First-principles data

PBE0-D3(BJ)//ωB97X-D3(BJ) predicts that the gas-phase ion-pair formation e⁻ + MnCp(CO)2(CNMe) → Mn(CO)2(CNMe)⁺ + Cp⁻ + e⁻ (CNMe: methyl isocyanide) (remark: not checked against measurements; the double hybrid and the other functionals disagree) has a 0 K thermochemical limit for the reaction of 8.15 eV.
CCSD(T)//ωB97X-D3(BJ) predicts that the gas-phase dissociative ionization e⁻ + TiCpBr2 → TiCpBr⁺ + Br + 2 e⁻ (remark: not checked against measurements; some of this molecule's thresholds have a large triples correction) has a 0 K thermochemical limit for the reaction of 10.67 eV.
ωB97M-V//ωB97X-D3(BJ) predicts that the gas-phase dissociative ionization e⁻ + CrCp(NH2) → Cr(NH2)⁺ + Cp + 2 e⁻ (remark: not checked against measurements) has a 0 K thermochemical limit for the reaction of 10.43 eV.
r2SCAN-D4//ωB97X-D3(BJ) gives the gas-phase dissociative ionization e⁻ + ScCp2(SH) → ScCp2 + SH⁺ + 2 e⁻ (remark: not checked against measurements) a 0 K thermochemical limit for the reaction of 14.21 eV.
CCSD(T)//ωB97X-D3(BJ) gives the gas-phase dissociative ionization e⁻ + HfCp(NMe2) → Hf(NMe2)⁺ + Cp + 2 e⁻ (remark: not checked against measurements; spin-contaminated) a 0 K thermochemical limit for the reaction of 10.10 eV.
PBE0-D3(BJ)//ωB97X-D3(BJ) predicts that the gas-phase dissociative electron attachment e⁻ + SbH2(NHtBu) → SbH2 + NHtBu⁻ (remark: not checked against measurements) has a 0 K thermochemical limit for the reaction of 1.64 eV.
PBE0-D3(BJ)//ωB97X-D3(BJ) gives the gas-phase dissociative ionization e⁻ + SbCl3(OMe2) → SbCl3 + Me2O⁺ + 2 e⁻ (remark: not checked against measurements) a 0 K thermochemical limit for the reaction of 9.96 eV.
PBE0-D3(BJ)//ωB97X-D3(BJ) gives the gas-phase dissociative ionization e⁻ + Co(acac)(C2H4) → Co(C2H4)⁺ + acac + 2 e⁻ (acac: acetylacetonato) (remark: not checked against measurements) a 0 K thermochemical limit for the reaction of 10.76 eV.
CCSD(T)//ωB97X-D3(BJ) gives the gas-phase dissociative ionization e⁻ + SeH(SMe) → SeH + SMe⁺ (rearranged) + 2 e⁻ (remark: not checked against measurements) a 0 K thermochemical limit for the reaction of 10.18 eV.
CCSD(T)//ωB97X-D3(BJ) gives the gas-phase dissociative ionization e⁻ + InBr3(SMe2) → InBr2(SMe2)⁺ + Br + 2 e⁻ (remark: not checked against measurements) a 0 K thermochemical limit for the reaction of 10.09 eV.
ωB97M-V//ωB97X-D3(BJ) predicts that the gas-phase ion-pair formation e⁻ + TiF(NMe2) → TiF⁻ + NMe2⁺ (rearranged) + e⁻ (remark: not checked against measurements) has a 0 K thermochemical limit for the reaction of 8.24 eV.
PBE0-D3(BJ)//ωB97X-D3(BJ) predicts that the gas-phase ion-pair formation e⁻ + Te(NH2)(NEt2) → Te(NEt2)⁺ + NH2⁻ + e⁻ (remark: not checked against measurements; a ground state's spin is unsure) has a 0 K thermochemical limit for the reaction of 8.83 eV.